Calculated properties

Tl15Sr16AuBr32Cl16 (space group P1) | r²SCAN+rVV10 | D_calc 4.87 g/cm^3 | formation energy ΔEcp relative to the most competing phases 66 meV atom⁻¹ | cohesive energy Ec 3.66 eV/atom
TiV4Ge3 (titanium vanadium germanide) (space group I4/mcm), face: (0 0 1) | a learned potential, on slabs that it relaxed and DFT didn't | area-weighted surface energy of the Wulff shape (MLIP-relaxed slabs, no DFT relaxation) 2.21 J/m² | area fraction of the dominant facet family in the Wulff shape (MLIP-relaxed slabs, no DFT relaxation) 34 % | Wulff shape flatness (MLIP-relaxed slabs, no DFT relaxation) 1.22 | equilibrium morphology elongation (slabs optimised with an ML potential, not with DFT) 1 | Wulff shape sphericity (MLIP-relaxed slabs, no DFT relaxation) 0.97 | A({001})/A_total in the Wulff construction (slabs relaxed by MLIP only, not DFT) 3 %
BaZn15S16 (space group P63mc) | r²SCANh | ΔEf -1.1 eV/atom
Sr4BiSe2I (space group I4/mmm), (001) surface | DFT-r2SCAN | surface energy per unit area 0.3 J/m²
Ba4MgTeO8 (space group Cmmm) | r²SCAN+rVV10 | cell volume per atom 16 Å3/atom
MgFe5O9 (space group P-1) | r²SCAN+U | ΔEf -1.8 eV/atom
Pd11Se10 (palladium selenide) (space group P4/mmm) | DFT-PBEsol | cell volume per atom 18 Å3/atom
LiMgCd4Zn5InS12 (space group P2/m) | r²SCAN+rVV10 | cell volume per atom 22 Å3/atom
Ba10LaMoSn4P12 (space group P1) | r²SCAN+rVV10 | magnetic moment per atom 0.0 Bohr magnetons per atom
Sr2Sb2O7 (space group Fd-3m) | r²SCAN+rVV10 | bulk modulus K 152 GPa
NaMg16Zn15HTe31 (space group Cm), (010) surface | DFT-r2SCAN | surface energy per unit area 0.3 J/m²
WSi2P4 (space group P63/mmc) | r²SCAN+rVV10 | ΔEf -0.3 eV/atom
SrLa2Se4 (strontium lanthanum selenide) (space group I-42d), K_Sr defect | r²SCAN, against HSE06's band edges | defect acceptor level above the valence band edge 0.41 eV | deepest defect energy level (above the VBM or below the CBM, whichever is closer) 0.41 eV | defect emission peak energy 1.53 eV | classical capture barrier height in the configuration coordinate diagram 0.81 eV
NaZr2N3 (space group Immm) | DFT-PBEsol | bulk modulus K 182 GPa
ZnBe4Se5 (zinc beryllium selenide) (space group P2_1), (20-1) surface | r²SCAN+rVV10 | surface energy per unit area 0.6 J/m²
NdAc7O8Te4 (space group P2_1/m) | DFT-HSE06 (remark: 4f levels left out) | calculated VBM–CBM gap 2.9 eV